Se-substituted InGaZnO4 (R3m, 11.1% of the Ga sublattice, 1.4×10²¹ cm⁻³), host crystal with unmixed Ga and Zn layers at its undoped r2SCAN lattice constants, regularly spaced neutral dopants on sites with mirror symmetry only, without spin-orbit effects by TASK on r2SCAN geometries (remark: not checked against measurements; another form is close in energy, and other methods may prefer it) => theoretical mean height above the valence band edge of the majority-spin impurity band in the forbidden gap 0.91 eV, theoretical bottom of the majority-spin impurity band in the band gap, measured from the valence band maximum 0.86 eV, theoretical height of the majority-spin in-gap dopant band top above the VB edge 0.94 eV, electron filling of the in-gap majority-spin dopant band 100 %, Se-projected weight of the in-gap impurity band (majority spin) 44 %, percentage of the dopant-induced majority-spin band in the gap residing on the atoms next to selenium 37 %
gaseous GaMe2(PH3), name: dimethyl(phosphine)gallium by G0W0@ωB97X-D3(BJ)//ωB97X-D3(BJ) (remark: not checked against measurements) => binding energy of occupied level 1 counted down from the HOMO, degenerate levels counted once 6.1 eV, binding energy of occupied level 2 counted down from the HOMO, degenerate levels counted once 9.2 eV, binding energy of occupied level 3 counted down from the HOMO, degenerate levels counted once 9.6 eV, binding energy of occupied level 4 counted down from the HOMO, degenerate levels counted once 10.4 eV, binding energy of occupied level 5 counted down from the HOMO, degenerate levels counted once 10.6 eV, binding energy of occupied level 6 counted down from the HOMO, degenerate levels counted once 13.3 eV
HCl-dosed β-Si3N4(10-10) with 4.5 nm⁻² NH2 and 4.5 nm⁻² NH, at HCl coverage 4.5 nm⁻², reaction HCl(g) → HCl(surface, split or whole), surface unit cell of 1.32 nm² by RPBE//r2SCAN+rVV10 (remark: not checked against measurements) => mean ΔE_rxn from zero up to this coverage -0.82 eV, mean differential reaction energy over the coverage step from 3.0 per nm² to this coverage -0.82 eV
amorphous LaAlO3 network, reaction La-O + H2 → La-H + H-O of one molecule with one La-O bond, at one 2.4 Å bond chosen for a low-lying TS, where the attacked La has 7 O neighbors and the leaving O has 1 Al and 2 La, at 102° and 125° to the bond by r2SCAN on r2SCAN+rVV10 geometries (remark: not checked against measurements; a learned potential made the glass; the search is unsure in glasses with a metal) => energy of the unreacted molecule adjacent to the bond vs. the isolated molecule and guest-free glass 0.40 eV
elementary step CH3CH2OH* → CH3CH2O* + H* on CH2CHCH2-covered Mo(110) with 2.7 preadsorbed CH2CHCH2 per nm², 1.12 nm² surface supercell by RPBE//rev-vdW-DF2 (remark: not checked against measurements) => ΔEr (each adsorbed species calculated separately) -1.32 eV
wurtzite aluminum nitride (P63mc, #186), aluminum self-interstitial, M_tot = 0 μ_B at q = +1, M_tot = 1 μ_B at q = 0 by HISS (remark: such values missed their lab check) => vertical photoionization energy for electron emission from charge state 0 2.05 eV, vertical emission energy for radiative capture of a hole by the defect in charge state 0 4.57 eV
H interstitial in an amorphous In-W mixed oxide (In:W = 14:1 by moles of metal) by HISS (remark: a learned potential made the glass; not checked against measurements; in r2SCAN it would probably ionise first at most sites) => standard deviation over sites of the lowest single-hop migration barrier for H moving between metal atoms, charge state -1 0.43 eV
gaseous Hf(CH3O)(CH3)3 by ωB97X-D3(BJ) => dipole moment μ 1.55 D
amorphous In-Ga-Zn-O (In:Ga:Zn = 1:1:2), Zn atom (neighbours O at 1.92, 2.00 and 2.05 Å; H at 1.69 Å; nearest metal Zn at 3.03 Å; 1.69 Å from the defect) at an O vacancy holding one H (charge +1; as H on metal; the missing O was bonded to 1 Ga and 3 Zn; nearest metals Zn at 1.8 Å, Zn at 1.8 Å, Zn at 2.2 Å, Ga at 2.7 Å and Zn at 3.3 Å) by r²SCAN (remark: not checked against measurements; a learned potential made the glass; without the cell's charged background, about 0.2 eV higher per unit of positive charge; with the core hole its sign may differ) => Zn 1s binding energy shift in the initial-state approximation, relative to the Zn mean in the pristine film 0.51 eV, Zn 1s BE shift (initial state only, same atom, defective minus pristine) 0.66 eV
bare Pd(111) following bromine adsorption, 15.3 × 10¹⁴ cm⁻² Br added, surface unit cell of 0.79 nm² by RPBE//r2SCAN+rVV10 (remark: a rebuilt layer, which a real surface needn't reach; its electronic state is in doubt; r2SCAN+rVV10 missed its lab check on level shifts; r2SCAN+rVV10's magnetism here may be an artefact) => vacuum level relative to the Fermi level 5.31 eV, change in work function from the unmodified surface 0.29 eV
NbSi2 (niobium disilicide) (P6222, #180), phosphorus trapped by the niobium vacancy by r²SCAN (remark: not checked against measurements) => common logarithm of the vacancy content per matrix atom that puts half of the P in P–vacancy complexes at 100 °C -32.7, common logarithm of the vacancy content per matrix atom that puts half of the P in P–vacancy complexes at 400 °C -18.8, common logarithm of the vacancy content per matrix atom that puts half of the P in P–vacancy complexes at 800 °C -12.4
zinc diffusing along a symmetric Σ3 (111)[1-10] tilt boundary in FCC copper by GGA-PBEsol (remark: the same calculation in r2SCAN missed its lab check) => activation energy for migration of the Zn–vacancy pair on Cu sites along [1-10] 0.79 eV, activation energy for migration of the Zn–vacancy pair on Cu sites along [11-2] 0.79 eV
tellurium-doped InSb (F-43m) with a dopant concentration of 2.3×10²⁰ atoms/cm³ (1.56% of the antimony replaced), regular array of uncharged dopant atoms, r2SCAN+rVV10-optimized cell of the undoped host, spin-orbit effects omitted by r²SCAN (remark: not checked against measurements) => Fermi velocity relative to that of the undoped band, corrected for supercell zone folding 0.98, fraction of spectral weight remaining in the unfolded band at the Fermi surface (FS) 98 %, projection of the band onto Te atoms at the Fermi surface 1.2 %, Fermi-surface band character from the original atom on the dopant site, before substitution 0.7 %
the reaction Zn(C2H5)2* + WCl6* → Zn(C2H5)2Cl* + WCl5* on W(110) by harmonic transition-state theory on rev-vdW-DF2 (remark: this method missed its lab check on barriers; a bond is so stretched that an adsorbate may be little more than its pieces; only an estimate, as no saddle converged) => log10 of the reverse rate constant in s⁻¹ at 300 °C, per site at unit coverages -13.1
cobalt at a coherent Σ3 (111)[1-10] twin boundary in face-centered cubic rhodium, replacing Rh, 5.33 solute atoms per nm² by PBEsol + Landauer transport (remark: the same calculation in r2SCAN missed its lab check on pure metals' clean boundaries; what a magnetic solute adds depends strongly on the functional; may not be converged) => increase in resistance-area product over the clean boundary 0.15 fΩ m², resistance-area product 0.228 fΩ m², electron reflection coefficient R (mean) 33.5 %, G/A (Landauer) 1.466 ×10¹⁵ S/m²
the aqueous cleavage of the B-O bond of B(OH)2-OSi(OH)3 (a cluster model of borosilicate glass) by HF, 1 further explicit water, etchant at 1 mol/L, associative path by LC-ωPBE-D3(BJ)/SMD//B3LYP-D4 (remark: this method missed its lab check) => Gibbs energy change ΔG for forming the prereaction complex from the separated reactants at 25 °C 19.5 kJ mol⁻¹, Gibbs free energy difference ΔG at 25 °C of transition state 1 (B-F formation accompanied by H transfer) with respect to the sum of the isolated reactants 56.9 kJ mol⁻¹, relative Gibbs energy of intermediate 1 (adduct, 25 °C, separated reactants = 0) 54.9 kJ mol⁻¹, ΔG(separated reactants → TS2) at 25 °C (H transfer) 69.2 kJ mol⁻¹, free energy of intermediate 2 (an adduct) with respect to the isolated reactants at 25 °C 17.6 kJ mol⁻¹, Gibbs free energy of TS3 (2 H transfers) relative to the separated reactants at 25 °C 52.7 kJ mol⁻¹
amorphous In-Zn oxide (In:Zn = 1:5), O atom (bonded to 1 In and 3 Zn; 3.12 Å from the defect) at two interstitial H from a split H2 (charge 0; as one H on metal and a hydroxyl; the metals nearest to either H are Zn at 1.6 Å, Zn at 2.4 Å, Zn at 2.5 Å, In at 2.6 Å and In at 2.7 Å) by LAK on r2SCAN geometries (remark: such values missed their lab check; a learned potential made the glass; includes a lasting rearrangement of the glass) => oxygen-17 quadrupolar coupling C_Q 0.74 MHz
a single O adatom on monolayer 1T-PtS2 by HSE06+D3(BJ)//r2SCAN+rVV10 (remark: not checked against measurements) => adatom adsorption energy, E_ads = E(slab+atom) − E(slab) − E(atom) -3.543 eV
gas-phase dissociative ionization e⁻ + SiMe3(tBu) → SiMe2(tBu) + CH3⁺ + 2 e⁻ by CCSD(T)//ωB97X-D3(BJ) (remark: not checked against measurements) => thermochemical threshold Eth(0 K) 13.74 eV
ordered In0.5Al0.5P (P-4m2, #115), platinum-on-indium substitution by HSE06 (remark: spin-orbit coupling matters here, and is left out; less sure for a partly filled d or f shell) => (1+/0) donor level above the valence band 0.46 eV, (1+/0) donor level below the conduction band 1.80 eV, (0/1-) acceptor level above the valence band 1.06 eV, (0/1-) acceptor level below the conduction band 1.21 eV, (1-/2-) double acceptor level above the valence band 1.66 eV, (1-/2-) double acceptor level below the conduction band 0.61 eV
amorphous Al2O3 with an amorphous ZrO2 overlayer, O vacancy (charge 0; 4.1 Å into the amorphous ZrO2 from the interface; nearest its centre are O at 1.7 Å, O at 2.1 Å and O at 2.1 Å) in a stack by PBEsol on HSE06 geometries (remark: atoms' shifts narrowly missed their lab check; one small model of the interface; includes a wider rearrangement of the stack) => initial-state Zr 3d XPS shift produced by the defect at a single atomic site 3.5 Å from its center -0.07 eV, initial-state Zr 3d XPS shift produced by the defect at a single atomic site 3.6 Å from its center 0.30 eV, initial-state O 1s XPS shift produced by the defect at a single atomic site 3.7 Å from its center 0.15 eV, initial-state O 1s XPS shift produced by the defect at a single atomic site 3.8 Å from its center -0.05 eV, initial-state Zr 3d XPS shift produced by the defect at a single atomic site 3.8 Å from its center 0.17 eV
[Hf(C6H4O2)2(OH)(H2O)2]⁻(aq), pentagonal bipyramidal, singlet, ligand bound by 4 phenolic O; ligand, in any protonation state: catecholate by ωB97M-V/SMD//B3LYP-D4 with no outer waters => lowest Wiberg bond order from Hf to the ligand's phenolic O 0.54, highest Wiberg bond order from Hf to the ligand's phenolic O 0.57, Wiberg bond index (WBI) between Hf and the hydroxo ligand 0.81, smallest Wiberg bond order among the Hf–OH2 bonds 0.29, WBI_max(Hf–OH₂) 0.31
zinc-blende gallium arsenide (F-43m, #216), interstitial iridium, most stable geometry for each charge state by HSE06 => (0/1-) acceptor level above the valence band 1.05 eV, ∂(ε(0/-1) − E_VBM)/∂P -7 meV/GPa, pressure coefficient of the depth of the (0/-1) charge transition level below the conduction band edge 124 meV/GPa
amorphous Al2O3 with 7.2 OH per nm², C atom (in a molecule with no bond to the surface; bonded to 3 C and Pt) of intact adsorbed Pt(MeCp)Me3, coverage 0.90 per nm² by r2SCAN on r2SCAN+rVV10 geometries (remark: one small patch, and a learned potential made the glass; the surface is metastable, as it has a lower form) => Bader charge on C in the ground state -0.02 e, q_Bader(C) with the core hole (hole charge included) -1.19 e, Bader electrons gained by the adsorbate upon core-hole creation (overestimates the charge transfer) 0.06